Simulation summary

[r²SCAN+rVV10] Zr8In (Cmcm) (remark: 46% if the elements aren't told apart): proportion of the equilibrium particle surface occupied by the dominant facet type = 27 %
[r²SCAN+rVV10] La3SnTe2 (C2/c) (remark: 99% if the elements aren't told apart): proportion of the equilibrium particle surface occupied by the dominant facet type = 66 %
[r²SCAN] YTa3C4 (Cmmm) (remark: 100% if the elements aren't told apart): proportion of the equilibrium particle surface occupied by the dominant facet type = 68 %
[r²SCAN] V5Ru (Cmmm) (remark: 46% if the elements aren't told apart): proportion of the equilibrium particle surface occupied by the dominant facet type = 22 %
[r²SCAN+rVV10] Sc2ZrN3 (Immm) (remark: 100% if the elements aren't told apart): proportion of the equilibrium particle surface occupied by the dominant facet type = 67 %
[r²SCAN+rVV10] Ti3CrCo2 (Cmmm) (remark: 58% if the elements aren't told apart): proportion of the equilibrium particle surface occupied by the dominant facet type = 33 %
[r²SCAN] HfTa4Mo5 (R-3m) (remark: 62% if the elements aren't told apart): proportion of the equilibrium particle surface occupied by the dominant facet type = 34 %
[r²SCAN] Zr8CO3 (C2/m) (remark: 48% if the elements aren't told apart): proportion of the equilibrium particle surface occupied by the dominant facet type = 34 %